Calculated properties

Compound, Symmetry, Case, Theory, Remark, Result
reaction Ru(tmm)(CO)3* → Ru(CH2C(CH)CH2)(CO)3* + H* on Al-terminated RuAl(100) precovered with 1.9 tmm per nm², -, "1.61 nm² cell, tmm: trimethylenemethane", harmonic transition-state theory on r²SCAN+rVV10//rev-vdW-DF2, "the same calculation in rev-vdW-DF2 missed its lab check on clean surfaces' barriers; may be too fast, as any rise to the separated fragments isn't counted", lg(k_fwd/s⁻¹) at 200 °C 1.2; lg(k_fwd/s⁻¹) at 300 °C 3.4
H/Ge(111) at a coverage of one H on every top-layer Ge atom, -, "etch step (*Ge)SiCl3 + HF(g) → *GeH + SiCl3F(g) (HF breaking the last Si-Ge back bond), 1.25 nm² cell", HSE06-D3(BJ)//r²SCAN+rVV10, "its k-points omit Γ, so the gap may be too wide", "calculated thin-slab energy gap before the reaction step, taking surface states into account 1.82 eV; pre-reaction highest occupied energy level of the slab with respect to vacuum -5.17 eV; position of the slab's lowest empty level prior to reaction, with the vacuum level set to zero -3.34 eV; calculated HOMO–LUMO gap of the thin slab at the transition state, including surface states 1.83 eV; calculated band gap Eg of the thin slab after reaction (surface states included, any gas-phase product removed) 1.82 eV; highest occupied eigenvalue of the reacted slab, referenced to the vacuum level, with no gas-phase products present -4.87 eV"
Pd diffusion in bulk Ir, -, -, RPBE, the same calculation in r2SCAN missed its lab check, substitutional Pd energy relative to the most stable Pd site there 0.00 eV; energy of the Pd_Ir–v_Ir pair above the most favourable Pd configuration there 1.47 eV
Mo3Al, Pm-3n, "Cd migration by the vacancy mechanism, on Mo's site, paired with a vacancy of Mo", optB86b-vdW on r²SCAN geometries, not checked against measurements, solute–vacancy binding energy (positive = attractive) 1.56 eV
VSi2, P6222, "N trapped at a vacancy of V, N next to 4 Si", DFT-r2SCAN, not checked against measurements, "Eb of interstitial N to the vacancy (no ZPE, Eb > 0 for attraction) 0.72 eV; vacancy trapping energy of interstitial nitrogen with zero-point correction (positive when trapping is favorable) 0.76 eV"
"(-111)-oriented monoclinic HfO2 with a hydroxylated surface holding 2.3 terminal OH, 2.3 bridged OH and 2.3 H2O per square nanometre", -, "F atom (in C4F5; bonded to C; F-C 1.36 Å; one of 3 alike) of reacted hexafluorobutadiene (split into F (on Hf) and C4F5 (on O)), coverage 0.76 per nm²", HSE06 ΔSCF on r²SCAN+rVV10 geometries, not checked against measurements; other products may be lower, "core-level F 1s binding-energy shift (relative to F bonded to C in gaseous C4F6, a weighted mean over 6 such atoms) -2.36 eV"
baddeleyite (zirconia), -, "technetium incorporated on the zirconium sublattice, net spin 0 μB at charge +3 and 1 μB at charge +2", DD-r²SCAN + one-dimensional multiphonon theory with HSE06 coupling, "the host also self-traps holes; other routes probably dominate; the repulsion is overstated; such values missed their lab check badly, and real capture can be far faster", "σp (direct multiphonon, 300 K, q = +2) 1.4e-21 cm²"
bare (111)-oriented platinum surface, -, "F atom (bonded to Pt of the surface) of the adsorbed product of the step WF6 → WF5* + F*, coverage 0.94 per nm²", r²SCAN ΔSCF on r²SCAN+rVV10 geometries, not checked against measurements; the program warned about the relaxation's electronic state; the product may have lower forms, "ΔBE(F 1s) vs. F bonded to W in WF6(g) (adsorbate-free surface work function Φ added) -6.33 eV; F 1s BE shift, initial-state part (adsorbate-free surface WF added, reference: F bonded to W in gas-phase WF6) -2.79 eV; electronic relaxation part of the work-function-corrected fluorine 1s XPS shift vs. F attached to W in WF6 vapour (Φ of the adsorbate-free surface added) -3.54 eV"
formation of Al(CH3)2* and Cl* from Al(CH3)2Cl* on the Al/Ni-terminated NiAl(110) slab with CH3 preadsorbed at a surface density of 7.5 nm⁻², -, 0.94 nm² cell, RPBE//rev-vdW-DF2, "an adsorbed state may be short-lived; the layer has a lower arrangement that the search missed; the barrier may be far too high, as the path may not begin at the reactant's lowest pose; the layer rearranges into a higher form than its reference, and a lower one may exist; the reactant is unbound in this method, so this means little", activation energy (Ea) relative to the adsorbed reactant state 1.67 eV
pristine CaO(100) surface, -, "ligand transfer O* + Hhfac → O-H* + hfac*, which hands hfac to a top Ca atom (originally bonded to 5 O), 1.37 nm² cell", rev-vdW-DF2//r²SCAN+rVV10, not checked against measurements, reaction energy ΔEr from the isolated reactants to the product -2.68 eV
clean TiC(100), -, "ordered monolayer of the thiol C12H26S (R-SH → RS* + ½ H2, R = dodecyl), 4.29 molecules per nm², 2 per cell", BEEF-vdW on rev-vdW-DF2 geometries, this kind of calculation missed its lab check; such changes were mostly too negative, Φ_coated − Φ_uncoated -0.69 eV
Si diffusion along the coincidence interface between Rh (111) and the O-terminated (0001) face of α-quartz SiO2, -, "matched at 13:4 surface cells, rotated by 13.9°, SiO2 strained by -1.5% and -1.5%", DFT-r2SCAN, "this method missed its lab check; an idealized interface; metastable, as the host can rebuild around the defect", "relative energy of the Si interstitial or interstitialcy, referenced to the most stable Si state there 1.45 eV"
Ti2AlN, P63/mmc, "calcium diffusion via vacancies, on Al's site, paired with a vacancy of Al", RPBE on r²SCAN geometries, not checked against measurements, solute–vacancy binding energy (positive = attractive) 0.18 eV
amorphous SiO2 surface with OH at an areal density of 4.1 nm⁻², -, "O atom (in ClOV; bonded to V; accepting an H bond from O) of the adsorbed product of the step O-H* + O-VOCl2* → (O)2VOCl* + HCl (earlier: VOCl3 binds at O-H and loses Cl as HCl), coverage 0.69 per nm²", r²SCAN ΔSCF on r²SCAN+rVV10 geometries, "not checked against measurements; one small patch, and a learned potential made the glass; the surface is metastable, as it has a lower form; the product may have lower forms", O 1s binding energy shift relative to O bonded to V in gas-phase VOCl3 -0.90 eV; ΔBE_initial(O 1s) vs. O bonded to V in VOCl3(g) -0.21 eV; screening contribution to the O 1s binding energy shift with respect to O bound to V in gaseous VOCl3 -0.69 eV
TaC, Fm-3m, "Sc migration by the vacancy mechanism, on Ta's site, paired with a vacancy of Ta", PBEsol on r²SCAN geometries, not checked against measurements; a saddle isn't fully relaxed; activation energies built on it missed their lab check, "migration barrier in all three dimensions 5.88 eV; highest transition-state energy among the impurity hops, referenced to the ground-state impurity–vacancy complex 4.89 eV"
the aqueous cleavage of the Ge-Si bond of GeH(SiH3)(OH)-SiH3 (a cluster model of SiGe) by acid hydrolysis with H3O⁺, -, "3 further explicit waters, etchant at 1 mol/L, direct path with no adduct", ωB97M-V/C-PCM//B3LYP-D4, "this method missed its lab check; a structure keeps a stray imaginary mode; probably too high, as the hydronium must stay beside the bond; ωB97M-V's barriers for Ge and SiGe are far above those from measured etch rates", "Gibbs energy of activation at 25 °C taken as the largest increase from the reactants or any preceding minimum 196.1 kJ/mol; log10 k (Eyring, per bond, k in s⁻¹, 25 °C, 1 M etchant) -21.6"
HfSiO4, I41/amd, "Ti on Hf's site next to Y on Hf's site, charge 0, spin 1/2, about C1 symmetry", DFT-HSE06, -, summed spin population Σρ(Hf) 0.00 electrons; summed spin population Σρ(O) 1.03 electrons; summed spin population Σρ(Si) -0.01 electrons; summed spin population Σρ(Ti) -0.02 electrons; summed spin population Σρ(Y) 0.00 electrons
aqueous-phase Si–N bond breaking by H3PO4 in silicon nitride modeled by the SiF3-NHSi(NH2)3 cluster, -, "3 further explicit waters, etchant at 1 mol/L, associative path", ωB97M-V/SMD//B3LYP-D4, this method missed its lab check, "ΔG of the reactant complex vs. separated reactants (25 °C) 0.6 kJ/mol; first transition-state free energy referenced to the reactants at infinite separation (silicon–oxygen bond formation, 25 °C) 9.2 kJ/mol; Gibbs free energy at 25 °C of adduct intermediate Int1 referenced to the infinitely separated reactants -33.3 kJ/mol; Gibbs free energy change from the isolated reactants to the second transition state (involving 2 H transfers) at 25 °C 2.7 kJ/mol; G(INT2, adduct) − G(separated reactants) at 25 °C -30.7 kJ/mol; Gibbs free energy of TS3 (Si-N bond cleavage) relative to the separated reactants at 25 °C -17.4 kJ/mol"
NbSi2 (niobium disilicide), P6222, aluminum hopping between interstitial positions, DFT-r2SCAN, not checked against measurements, "migration barrier in all three dimensions 0.78 eV; formation energy of the highest transition state for Al migration, referenced to bulk Al 4.09 eV"
(110) CuCl surface, -, "reaction Cu* + Cl* + PEt3(g) → Cu vacancy + CuCl(PEt3)(g) at a top Cu atom (originally bonded to 3 Cl), 1.60 nm² cell", RPBE//r²SCAN+rVV10, "not checked against measurements; the whole slab distorted, so it may not be the real surface", ΔE_overall per atom removed -0.60 eV
single O vacancy in the near-interface region of an amorphous Al2O3/(-201)-oriented β-Ga2O3 structure, -, "3.1 Å into the β-Ga2O3 from interface 2, total charge +1, reaction: H in the O vacancy → the vacancy + H on a nearby anion", DFT-HSE06, one path at one site in one model; not checked against measurements, "forward activation energy 2.28 eV; Ea,rev 1.20 eV; energy of reaction (final minus initial state) 1.08 eV"
"hydroxylated wurtzite ZnO(0001), with 5.6 bridging OH per nm²", -, "surface O atom (bonded to 2 Zn, and to Al of the adsorbate; 0.2 Å above the adsorbate-free surface's top heavy atom) beside the adsorbed product of the step O-H* + AlMe2(OiPr) → O-AlMe(OiPr)* + CH4, coverage 0.92 per nm²", PBEsol ΔSCF on r²SCAN+rVV10 geometries, "its lab check passed, but had no case like this; the slab has an unscreened polarization field; the slab's own field lowers the top's lines by roughly 0.2 eV against the substrate's; the product may have lower forms", binding energy Eb of the oxygen 1s level with respect to the vacuum level of the surface without adsorbates (calibrated to one measured line) 532.62 eV; ΔEB(O 1s) relative to the substrate line -0.90 eV
2-atom Nb cluster on θ-TaN(0001) with a full layer of NH in the sites of the next N, -, "lowest form found, unreacted with the surface", RPBE, the same calculation in r2SCAN+rVV10 missed its lab check; rests on an intact structure that is metastable against reacting with the surface; an idealized termination, "per-atom dissociation energy of the supported cluster into isolated adatoms -0.25 eV; E_(N−1) + E1 − EN (adsorbed clusters and isolated adatom) -0.49 eV; E_form per atom (vs. bulk metal) 2.22 eV; average binding energy per atom of the supported cluster, free-atom reference (positive = bound) 4.16 eV"
hexagonal La2O3, P-3m1, "Hf on La's site next to N on O's site, in its lowest form at each charge", DFT-HSE06, the supercell may bias an open shell's anisotropy; not checked against measurements, "lowest principal value of the force dipole tensor at defect charge q = -1, Fermi level at the top of the valence band (positive when it dilates the crystal) -4.3 eV; middle eigenvalue of the elastic dipole tensor, charge state -1, EF at the valence band maximum (positive for lattice expansion) 0.2 eV; largest principal elastic dipole component, q = -1, Fermi level referenced to and set at the VBM (positive sign for lattice dilation) 2.6 eV"
"ZB ZnS(110) at a coverage of 1 H2S per top-layer Zn (2/3 as H2S*, 1/3 as SH* + H*)", -, "band of the wag of SH2 bonded to Zn (mixed with the rock of SH2 bonded to Zn; the higher in wavenumber of 2 such; 2 modes per cell) at the reacting site before the step S-H* + MoO2Cl2 → S-MoO2Cl* + HCl, 1.2 nm² cell", DFT-PBEsol, -, harmonic band position averaged over modes with intensities as weights 665 1/cm
clean (2×2)-reconstructed GaAs(111)A surface, -, "reaction Ga(C2H5)3(g) → Ga(C2H5)2* + C2H5* (dissociative adsorption; Ga(C2H5)2 goes to the As atom and C2H5 to the Ga atom) at two bonded surface atoms (bare Ga and bare As), 1.66 nm² cell", ωB97M-V//r²SCAN+rVV10, r2SCAN+rVV10 missed its lab check on barriers, "surface reaction barrier from the adsorbed reactant, E_act 0.18 eV; ETS relative to separated reactants -0.81 eV; Ea,rev 0.74 eV; overall energy barrier (largest rise from any state to a later one) 0.18 eV"
amorphous InGaZnO4 (cooled at 270 K/ps), -, "O atom (bonded to 1 In, 1 Ga and 2 Zn; 3.42 Å from the defect) at interstitial H (charge +1; as a hydroxyl; nearest metals Zn at 2.3 Å, Zn at 2.5 Å, Ga at 2.7 Å, Ga at 3.0 Å and In at 3.0 Å)", HSE06 on r²SCAN geometries, such values missed their lab check; a learned potential made the glass, nuclear quadrupole coupling constant C_Q of ¹⁷O 3.80 MHz
In2O3 with an amorphous structure, -, hydroxyl's O at interstitial H (charge +1), LAK on r²SCAN geometries, such values missed their lab check; a learned potential made the glass; some sites aren't minima in HSE06; some sites include a lasting rearrangement of the glass, "site-averaged magnitude of C_Q for ¹⁷O (29 sites) 5.50 MHz; minimum magnitude of the ¹⁷O quadrupolar coupling constant C_Q over 29 sites 3.15 MHz; highest absolute value of C_Q(¹⁷O) across 29 sites 6.78 MHz; ¹⁷O C_Q magnitude std. dev. (1σ, 29 sites) 0.91 MHz; site-averaged ¹⁷O quadrupolar coupling magnitude abs(C_Q) over 6 sites bonded to 2 In 5.55 MHz; site-averaged ¹⁷O quadrupolar coupling magnitude abs(C_Q) over 22 sites bonded to 3 In 5.50 MHz"
short-circuited TaN(111)/HfO2(100)/TaN(111) heterostructure with Ta-terminated TaN and with HfO2 in the tetragonal P42/nmc phase, -, "8 cation planes thick, clamped to the polar phase's lattice, pseudocubic indices, fourfold axis in the plane along the polar phase's long axis, rock-salt TaN strained to fit the film, abrupt single-domain model", RPBE on r²SCAN+rVV10 geometries, not checked against measurements; an electrode reconstructed; an electrode reconstructed in the reference capacitor, energy difference ΔE with respect to the equivalent polar-film capacitor 112 meV per formula unit; areal interface-plus-field energy relative to the polar capacitor 0.27 J/m^2
amorphous LaAlO3, -, "one H2 molecule, at one cell's bottleneck, in a ring of 2 Al, 2 La and 4 O atoms, centred 1.13 Å from the nearest atom of the undisturbed glass, closest contact H to O 1.87 Å, at the transition state", r²SCAN+rVV10, "a learned potential made the glass; bonds of the glass change; for the intact gas, which may also react with the glass", net charge of the molecule from Bader analysis -0.06 e; molecular bond length d 0.756 angstrom; maximum displacement d_max of any glass atom 1.06 angstrom; glass strain energy 0.60 eV
tungstenite (tungsten disulfide), P63/mmc, "carbon incorporated on the sulfur sublattice next to carbon incorporated on the sulfur sublattice, 2H polytype, at the measured lattice, charge 0, D3h symmetry", DFT-r2SCAN, -, C–C bond length at the defect 1.769 angstrom; total spin moment m_spin 0 μB
gaseous Rh(N2), -, name: (dinitrogen)rhodium, binary-encounter-Bethe (BEB) theory on G0W0 levels//ωB97X-D3(BJ), not checked against measurements, ⟨σ_ion v⟩ for Maxwellian electrons at kT_e = 2 eV 1.2e-15 m³/s; ⟨σ_ion v⟩ for Maxwellian electrons at kT_e = 3 eV 6e-15 m³/s; ⟨σ_ion v⟩ for Maxwellian electrons at kT_e = 5 eV 2.6e-14 m³/s; ⟨σ_ion v⟩ for Maxwellian electrons at kT_e = 10 eV 9.9e-14 m³/s